Crystal & Space group & System & Method & Remark & Ionization energy [eV] \\
\hline
ZnCd$_2$S$_2$Te(11$\bar{2}$0) slab & P3m1 & film 6.2 angstroms in thickness & LDA & - & 5.64 \\
ScSe$_2$ & - & 2D slab & HSE06 & - & 6.71 \\
Zn$_3$Mg$_2$Se$_2$Te$_3$(11$\bar{2}$0) slab & R3m & film 4.3 angstroms in thickness & HSE06 & - & 6.01 \\
TlOCl & - & 2D slab & PBEsol & - & 7.47 \\
hexagonal K3Bi & P63/mmc & (0001) surface, 5.4 Å film & PBEsol & - & 2.37 \\
WLa$_2$N$_4$(001) slab & Fddd & film 6.6 angstroms in thickness & PBEsol & - & 4.97 \\
InBr$_3$ & C2/m & 2D slab, 3-layer slab & r2SCAN & - & 7.61 \\
Ba2AuN & R3m & (11-20) surface, 4.0 Å film & PBEsol+D3(BJ) & - & 2.31 \\
Zn$_4$MgSe$_4$Te(010) slab & Imm2 & film 6.1 angstroms in thickness & r2SCAN & - & 5.48 \\
In2GeTe & I-42d & (110) surface, 6.8 Å film & HSE06 & - & 4.95 \\
InTaO4 & Cmmm & (100) surface, 10.1 Å film & HISS & - & 7.87 \\
Na$_2$KP & - & thin film exposing the (110) face, ~8 Å thick, indexed on the ordered crystal's axes, outermost Na replaced by Li & r2SCAN & - & 3.23 \\
Cs2Se & - & (010) film, about 10 Å thick, with K for the outermost Cs & HSEsol & - & 3.76 \\
CaLiAs(001) slab & Pnma & film 15.7 angstroms in thickness & MS0 & - & 2.65 \\
Ba$_2$Si(010) slab & Pnma & film 13.2 angstroms in thickness & HSE06 & - & 2.33 \\
Ga$_3$InN$_3$As(010) slab & Cm & film 8.7 angstroms in thickness & r2SCAN & - & 5.04 \\
CaTlBr3 & P21/m & sheet, 2 layers & r2SCAN+rVV10 & - & 6.64 \\
InAl3BAs5 & R3m & (11-20) surface, 7.9 Å film & HSE06 & - & 5.54 \\
GaTeSiAs & P3m1 & 2D slab, 2-layer slab & vdW-DF-C09 & doubtful & 5.30 \\
Sr2ZnNAs & P21/m & (100) surface, 6.5 Å film & r2SCAN & - & 2.25 \\
InGa2Sb3 & Cmc21 & (110) surface, 8.6 Å film & HISS+SOC & - & 5.07 \\
Ti2Pt3Se10 & C2/m & sheet, 1 layer & r2SCAN+D3(BJ) & - & 5.38 \\
hexagonal VCsCl$_3$(11$\bar{2}$0) slab & P6$_3$/mmc & film 14.4 angstroms in thickness & mBEEF & not the ground state & 3.82 \\
TeO$_3$ & C2/m & 2D slab, 3-layer slab & r2SCAN+D3(BJ) & - & 9.55 \\